First-principles data

When rock-salt gallium nitride (Fm-3m) is calculated with hybrid DFT (HSE06) (remark: doubtful: it includes the strain energy of another functional's geometry), the total energy per atom referenced to the wurtzite (B4) structure is 484.8 meV/atom.